First-principles data

r²SCAN+rVV10 gives CrVS4 (space group C2, monoclinic) an electron effective mass along [001] of 1.5 m_e, a b-axis electron effective mass of 3.2 m_e and a me* (⊥ bc) of 31 m_e.